Computed values

Formula; Case; Method; Remark; m_Mn, magnetic moment of the Mn solute [μ_B]
θ-CuAl2 (101)[010] STGB containing Mn substituted for Cu; 4.34 at/nm² of solute; DFT-LDA; "a lower structure of the clean boundary exists; the solute's site lies off the boundary plane; the functionals differ on the solute's moment"; 1.15
Mn at the (10-11)[1-210] symmetric tilt grain boundary in hcp Ru; substituting for Ru, 7.6 solute atoms per nm²; DFT (r2SCAN); the functionals differ on the solute's moment; 2.95
manganese on the Si sublattice at the Σ11 (113)[1-10] symmetric tilt grain boundary in fluorite CoSi2; 1.07 at/nm² of solute; DFT (PBEsol); -; 3.21
Mn impurity at the bcc Mo Σ5 (210)[001] symmetric tilt GB; substitutional at Mo site, 1.13 solute atoms/nm²; DFT-LDA; the functionals differ on the solute's moment; 0.00